Compound; Symmetry; System; Method; Result
Mg₅PdAl; P4/mmm; V_Al[0] defect, 56-atom cell; r2SCAN; density of states within about 0.4 eV of the Fermi level 0.344 states/eV per atom
TiWAl₆; C2/m; -; rev-vdW-DF2; density of states within about 0.4 eV of the Fermi level 0.287 states/eV per atom
Y6Rh5Ga; C2/m; -; HISS; density of states within about 0.4 eV of the Fermi level 0.408 states/eV per atom
Ir₂CoPt; R3m; V_Ir[0] defect (next to 9 Ir and 3 Pt), 36-atom cell; PBEsol; "density of states within about 0.4 eV of the Fermi level 1.203 states/eV per atom; spin polarisation near the Fermi level -17.65 %; net spin moment of the cell 16.12 μB; largest spin moment on one atom 1.729 μB"